Cl loss from adsorbed NiCl2 to give NiCl* and Cl* on the Ni/Si termination of NiSi(111) after preadsorption of 5.2 CH3/nm², A = 1.16 nm² by harmonic transition-state theory on RPBE//rev-vdW-DF2 (remark: the barrier may be too high, as the path starts above the reactants' lowest state; the layer rearranges into a higher form than its reference, and a lower one may exist) => 300 °C reverse rate constant per site at unit coverages, log10(k/s⁻¹) 6.1, log10 of the reactive sticking probability at 300 °C, assuming no blocking by the layer 0.0
wurtzite GaN [P63mc], F on N's site next to Li on Ga's site, charge +1, spin 1/2, about Cs symmetry, nucleus: Ga with 4 N at 1.93 to 1.94 Å, 1.94 Å from the atom with the most spin by DD-PBE0 on HSE06 geometries (remark: the isotropic part lacks core polarization) => isotropic hf interaction constant a of ⁶⁹Ga -101 MHz, ⁶⁹Ga anisotropic hyperfine parameter b (A∥ = a + 2b) 1.62 MHz
bixbyite In2O3, N–Hf defect pair (N_O–Hf_In), most stable configuration of each charge state by DD-r2SCAN (remark: the pair may not be bound; the supercell may bias an open shell's anisotropy; not checked against measurements) => (dE_f/dε_∥)_min over orientations, (001) biaxial strain, tension positive, q = +1, EF = E_VBM -46 meV/%, (dE_f/dε_∥)_max over orientations, (001) biaxial strain, tension positive, q = +1, EF = E_VBM -8 meV/%, strain derivative of the defect formation energy for uniaxial stress along [110] (tensile strain positive), charge state +1, EF at the VBM, minimum over defect orientations -28 meV/%, maximum strain derivative of the defect formation energy over orientations, uniaxial tension along [110], charge state +1, Fermi level at the VBM 2 meV/%
cubic diamond (C), substitutional Ag atom, charge +2, spin 1/2, about C3v symmetry, nucleus: C with 4 C at 1.49 to 1.56 Å and 1 Ag at 2.53 Å, 1.49 Å from the atom with the most spin, mean of 3 alike by HSE06 hybrid DFT => ¹³C hyperfine tensor eigenvalue with the smallest absolute value -17.3 MHz, A(¹³C) principal value (second largest in magnitude) -21.3 MHz, ¹³C hyperfine principal value Azz (largest in magnitude) -23.3 MHz, core contribution to A_iso(¹³C) 1.20 MHz
wurtzite AlN with Mg on 16.7% of the cation sites and Si on 16.7% of the cation sites, (0001) film at 0% biaxial strain, one quasi-random Al32Mg8Si8N48 cell by HSE06 on r2SCAN+rVV10 geometries (remark: this method missed its lab check) => calculated band gap (counting any defect levels) 4.30 eV
gaseous SbCl3(NH3), name: amminetrichloroantimony by G0W0@ωB97X-D3(BJ)//ωB97X-D3(BJ) (remark: not checked against measurements) => binding energy of occupied level 14 counted down from the HOMO, degenerate levels counted once 28.8 eV
Er-doped monoclinic HfO2 (P21/c) with Er on 6.25% of cation sites and charge-compensating vacancies on 1.56% of O sites, coherent with the (001) plane of the polar phase at -2% biaxial strain, in its own most stable orientation, one SQS supercell (Hf30Er2O63) by HSE06 on r2SCAN+rVV10 geometries (remark: not checked against measurements) => energy relative to the polar o-phase (Pca2_1) film -40.5 meV per formula unit
w-AlN, C–B defect pair (C_N–B_Al), charge 0, spin 1/2, about C1 symmetry, nucleus: Al with 3 N at 1.87 to 1.91 Å and 1 C at 2.02 Å, 2.02 Å from the atom with the most spin by r2SCAN on HSE06 geometries => e²qQ/h of ²⁷Al 4.01 MHz, spin-up minus spin-down electron count in the atom's Voronoi cell 0.025 electrons
amorphous Ga-Zn-O with Ga:Zn = 5:1, O atom (bonded to 2 Ga and 1 Zn; 2.83 Å from the defect) at interstitial H (charge -1; as H on metal; nearest metals Ga at 1.6 Å, Zn at 2.2 Å, Zn at 2.8 Å, Ga at 2.9 Å and Ga at 3.0 Å) by HSE06 on r2SCAN geometries (remark: such values missed their lab check; a learned potential made the glass; usually not the lowest form at this charge) => nuclear quadrupole coupling constant C_Q of ¹⁷O 5.21 MHz
Al [Fm-3m], randomly distributed substitutional F on Al sites, 5.8 defects per 100 lattice sites by DFT (PBEsol) (remark: many defects may have changed form on relaxing) => DOS at EF 0.38 states/(eV atom)
orthorhombic (oIII, Pca2_1) ZrO2 with 3.12% of its oxygen sites left vacant without charge compensation, clamping: polar-phase (001) plane at +2% biaxial strain, orientation: lowest in energy for this phase, cell: Zr32O62 by r2SCAN meta-GGA (remark: not checked against measurements) => shortest cell edge in the pseudocubic setting 5.009 angstrom, intermediate pseudocubic lattice parameter 5.175 angstrom, largest pseudocubic lattice parameter 5.388 angstrom
monoclinic O2Zr [P21/c], Os-for-Zr substitution, charge -1, spin 1/2, about C1 symmetry, nucleus: O with 3 Zr at 2.14 to 2.29 Å and 1 Os at 2.21 Å, 2.21 Å from the atom with the most spin by r2SCAN on HSE06 geometries (remark: in a test radical the isotropic part was over 25% off the all-electron value) => isotropic ¹⁷O HFCC -6.44 MHz, electron–nuclear dipolar coupling constant T for ¹⁷O (A∥ = A_iso + 2T) -2.54 MHz
clean (101)-oriented anatase-type TiO2 surface, O atom (bonded to H and C; donating an H bond to O) of intact adsorbed CF3COOH, adsorbed at a surface density of 0.86 × 10¹⁴ per cm² by PBEsol ΔSCF on r2SCAN+rVV10 geometries (remark: not checked against measurements) => O 1s core-electron binding energy shift (ΔCEBE) relative to the O with bonded neighbours H and C in CF3COOH vapour -2.32 eV
amorphous In-Ga-O with In:Ga = 1:5, O atom (neighbours Ga at 1.93 Å (which has 5 O), Ga at 1.96 Å (4 O), In at 2.10 Å (6 O), In at 2.28 Å (6 O); 3.58 Å from the defect) at an O vacancy (charge +2; the missing O was bonded to 3 Ga; nearest metals Ga at 1.6 Å, Ga at 2.4 Å, Ga at 3.1 Å, In at 3.3 Å and Ga at 3.6 Å) by HSE06 ΔSCF on r2SCAN geometries (remark: not checked against measurements; a learned potential made the glass; includes a lasting rearrangement of the glass; without the cell's charged background, about 0.2 eV higher per unit of positive charge) => XPS chemical shift ΔEb of the O 1s level relative to its mean in the defect-free film 0.21 eV
VSi2 [P6222], P trapped at a vacancy of Si, P next to 5 V and 9 Si, including the vacancy's formation, P taken from PH3 with release of H2, removed Si referred to the pure element by r2SCAN+rVV10 on rescaled r2SCAN geometries (remark: not checked against measurements) => solution energy E_sol excluding zero-point energy -0.24 eV, ΔE_sol (with r2SCAN ZPE correction) -0.43 eV
hexagonal GeO2, S-for-O substitution, overall spin moment 0 μB when the defect charge is +2, 1 μB when it is +1, metastable arrangement when it is +1 by HSE06 hybrid DFT (remark: it has rearranged away from the named sites; the same atoms are lower as another defect; such energies were too low in their lab check) => vertical emission energy for radiative capture of an electron by the defect in charge state +2 0.91 eV, E_abs for electron photoemission to the conduction band from q = +1 (vertical) 4.21 eV, vertical photoluminescence energy for hole capture at charge +1 1.37 eV, vertical optical transition energy for hole ionization at q = +2 4.67 eV
antiferrodistortive O3SrTi, Ru-for-Ti substitution, charge +2, spin 1, about C1 symmetry, nucleus: Ti with 6 O at 1.88 to 2.01 Å, 3.93 Å from the atom with the most spin by HSE06 hybrid DFT (remark: some of the distortion may be the host's own) => spin-up minus spin-down electron count in the atom's Voronoi cell 0.000 electrons, integrated p spin density inside the atomic PAW sphere -0.001 electrons
hexagonal La2O3, Zn-for-La substitution, charge +2, spin 3/2, about C3v symmetry, nucleus: La with 7 O at 2.35 to 2.80 Å, 2.77 Å from the atom with the most spin, mean of 6 alike by r2SCAN on HSE06 geometries (remark: a lower, rearranged state exists; the ground state is unsure) => spin-up minus spin-down electron count in the atom's Voronoi cell -0.006 electrons
surface reaction SiCl2I2_ads → SiClI2_ads + Cl_ads on Ti5Si3(0001), Si/Ti termination by r2SCAN+rVV10//rev-vdW-DF2 (remark: the same calculation in rev-vdW-DF2 missed its lab check; run without spin, with rev-vdW-DF2's change with spin added; the program warned about an electronic state; it probably has a faster way to split; only an estimate, as no saddle converged; a reactant or product has no intact minimum) => energy of the activated complex relative to the reactant in the gas phase -2.88 eV
individual F atom on a suspended, defect-free hexagonal bilayer SiO2 membrane, at its landing site by HSE06-D3(BJ) on r2SCAN+rVV10 geometries (remark: bonds of the sheet break open) => calculated Γ-point energy gap Eg in a supercell with 84 sheet atoms 3.23 eV
O_i near the a-HfO2/a-InGa3Zn2O8 interface, in a-HfO2, 0.1 Å from interface 2, nearest neighbours 1 In + 2 O (q = +2) and 2 Ga + 1 In + 1 Zn (q = -2) by TASK (remark: one site in one model; the defect moves or rebonds away from this site; its depth differs with its charge; the same calculation in HSE06 missed its lab check) => effective correlation energy U_eff at charge state +1 0.60 eV, effective correlation energy U_eff at charge state 0 2.04 eV
rutile SnO2 [P42/mnm], H on O's site, charge +1 by PBEsol (partly with r2SCAN force constants) + T-matrix (remark: not checked against measurements; the defect's scattering is probably a little low; a charged defect's resonance can depend on the cell's size; rough, as a distortion around the defect is nearly unstable) => lowest resonance frequency in phonon scattering from the phase shifts, including broad resonances 1.9 THz
single Ti atom adsorbed on Ag(110) by transition-state theory on RPBE with r2SCAN+rVV10's prefactor (remark: the same calculation in r2SCAN+rVV10 missed its lab check on barriers; the adatom is metastable, as it's lower once it enters or rearranges the surface; the prefactor is assumed, and may be tenfold off; only a scale, as the barrier is under 3 kT) => exchange rate per path with a surface atom at 250 °C 3.4e+11 s⁻¹, exchange rate per path with a surface atom at 400 °C 6.1e+11 s⁻¹
3C-SiC [F-43m], Ag on Si's site, net spin 3 μB at charge 0 and 2 μB at charge -1 by r2SCAN meta-GGA (remark: the spin is unsure; this method missed its lab check) => (0/-) charge transition level above the VBM 1.28 eV, (0/-) charge transition level below the CBM 0.44 eV
perovskite BaTiO3 with 4 Ca for Ba and 4 Hf for Ti in 8 formula units, one quasi-random cell, stress-free, space group P1, pseudocubic axes a ≤ b ≤ c by PBEsol on r2SCAN+rVV10 geometries (remark: not checked against measurements) => average BEC of O along a -2.90 e, site-averaged b-axis Born effective charge of oxygen -2.88 e, mean Z*cc(O) -2.73 e
amorphous phase of In-Ga-Zn-O with 2:3:1 cation stoichiometry, O atom (neighbours Ga at 1.91 Å (which has 5 O), Ga at 1.92 Å (6 O), Ga at 1.96 Å (6 O)), melt-quench model no. 4, without defects, 1 eV smearing, energy calibration from the experimental ZnO peak position by LAK with a full core hole on r2SCAN geometries (remark: not checked against measurements; a learned potential made the glass) => O K-edge σ_abs at peak 1 of 3 1.19 Mb, peak absorption cross section at the oxygen K edge (2nd peak out of 3) 1.08 Mb, maximum cross-section of the 3rd of 3 peaks in the O K-edge absorption spectrum 0.78 Mb
O vacancy with added S near the interface of orthorhombic Hf0.5Zr0.5O2(100) on amorphous SiO2, offset 0.7 Å from interface no. 1 toward the interior of the orthorhombic Hf0.5Zr0.5O2 by TASK (remark: one site in one model; a metastable level in HSE06; the defect moves or rebonds away from this site; includes a wider rearrangement of the stack; the same calculation in HSE06 missed its lab check) => thermodynamic transition level (+6/+5) with respect to the valence band maximum of orthorhombic Hf0.5Zr0.5O2 2.77 eV, thermodynamic transition level (+5/+4) with respect to the valence band maximum of orthorhombic Hf0.5Zr0.5O2 0.43 eV
HCl-mediated Ti–O bond scission in the TiO2 model cluster TiF3-OTi(OH)3 in water, 3 additional explicit water molecules, 1 M preassociated etchant, incoming ligand binds to the metal first by ωB97M-V/SMD//B3LYP-D4 (remark: this method missed its lab check; a structure keeps a stray imaginary mode; includes the metal's uptake of water; the metal may hold too few waters; forms with a further bridge, which can be much lower, were left out) => G(INT2) − G(separated reactants) at 25 °C (bond intact, new non-aqua ligand on the metal) -35.6 kJ mol⁻¹
pre-reactive complex for the protonolysis reaction Sn(CH3O)2Cl2 + CH3OH → Sn(CH3O)3Cl + HCl in the gas phase, singlet state by ωB97X-D3(BJ) => r_H–Cl (bond formed during the reaction) 3.48 angstrom, Mayer bond order of the H–Cl bond formed in the reaction 0.00
abstraction Al(CH3)2Cl(g) + Br(g) → Al(CH2)(CH3)Cl(g) + HBr(g) by transition-state theory with Eckart tunneling on ωB97M-V//ωB97X-D3(BJ) (remark: the pair may be trapped as a complex) => log10 of the fraction of collisions leading to reaction at 100 °C (high-pressure limit) -8.2, log10 of the fraction of collisions leading to reaction at 200 °C (high-pressure limit) -6.9, log10 of the fraction of collisions leading to reaction at 300 °C (high-pressure limit) -6.0, log10 of the fraction of collisions leading to reaction at 400 °C (high-pressure limit) -5.4
amorphous In-Ga-O with In:Ga = 1:2, H atom (of a hydroxyl; nearest O at 0.994 and 1.62 Å; its O has Ga at 1.91 Å (which has 4 O), Ga at 2.27 Å (6 O), In at 2.59 Å (6 O)) at an O vacancy holding two H (charge +2; as one H on metal and a hydroxyl; the missing O was bonded to 2 In and 1 Ga; nearest metals Ga at 1.9 Å, In at 2.3 Å, In at 2.4 Å, In at 3.4 Å and Ga at 3.5 Å) by r2SCAN meta-GGA (remark: such values missed their lab check, which had only other elements; a learned potential made the glass; includes a lasting rearrangement of the glass) => ²H quadrupole coupling constant C_Q 0.206 MHz, quadrupole asymmetry parameter η 0.10
clean θ-TaN(0001) slab terminated in Ta, ordered monolayer of the amine C10H6F17N (R-NH2 → RNH2*, R = 1H,1H,2H,2H-perfluorodecyl), 3.84 molecules per square nanometre, with 2 in the computational cell by rev-vdW-DF2 => no. of gauche bonds in tails 0 per cell, average number of bonds to the surface 1 per molecule, mean bond length between adsorbate N and surface Ta 2.32 angstrom